Computed values

crystal & system & method & mean bond length from Ge to the ligand's alcohol O [Å] & mean bond length from Ge to the ligand's carboxyl O [Å] & mean bond length from Ge to hydroxide [Å] & mean bond length from Ge to water [Å] & number of hydrogen bonds donated to the outer waters & number of hydrogen bonds accepted from the outer waters \\
\hline
[Ge(C$_6$H$_4$O$_7$)(OH)$_2$(H$_2$O)]²⁻ in aqueous solution & octahedral, singlet, ligand bound by 1 alcohol O and 2 carboxyl O; ligand, in any protonation state: citrate & B3LYP-D4/C-PCM with 12 explicit outer waters & 1.850 & 1.975 & 1.829 & 2.051 & 2 & 9 \\